We ran vdW-DF on trigonal Ge₃Si₅ (No. 156) and found that its calculated largest gap near EF is 0.610 eV and its calculated energy of the lowest unoccupied state relative to the highest occupied state is 0.610 eV.
We ran DFT-LDA on the (101̄0) surface plane of wurtzite GaP (13.2 Å film) and found that its mean nearest-neighbor separation is 2.303 angstrom, its film thickness (nucleus to nucleus) is 11.39 angstrom and its shortest interatomic contact is 2.232 angstrom.
When a nanosheet of P-AuBr (3 layers) is calculated with MS2, the EA is 3.48 eV.
When the (112̄0) surface plane of trigonal cadmium mercury zinc selenide (CdHgZnSe₃) (No. 156) (4.3 Å film) is calculated with HSE06 hybrid DFT, the EA is 3.69 eV.